DFT results

When YCoSi in P4/nmm (spin-unpolarized) is calculated with r2SCAN meta-GGA, the E_f is -0.70 eV atom⁻¹.

We ran r²SCAN+rVV10 on zinc-blende AlAs in F-43m and found that its E_f is -0.61 eV atom⁻¹. Experimentally, AlAs (F-43m) has a formation enthalpy of -116.32 kJ/mol (298.15 K).

We ran GGA-PBE on ScHfSi in Fmmm and found that its E_f is -0.62 eV atom⁻¹.

We ran r2SCAN meta-GGA on CoMn2TaO6 in Ibca and found that its E_f is -2.21 eV atom⁻¹.

When Rb2SiOSe2 in C2/m is calculated with HSEsol, the E_f is -1.58 eV atom⁻¹.

We ran rev-vdW-DF2 on DyI3 in C2/m and found that its E_f is -1.41 eV atom⁻¹. As measured, DyI3 (β) has a formation enthalpy of -144.5 kcal/mol (298 K).

When LiEuGaF6 in P312 is calculated with r²SCAN+rVV10, the E_f is -3.42 eV atom⁻¹.

When TaRhSb in F-43m is calculated with r2SCAN meta-GGA, the E_f is -0.29 eV atom⁻¹.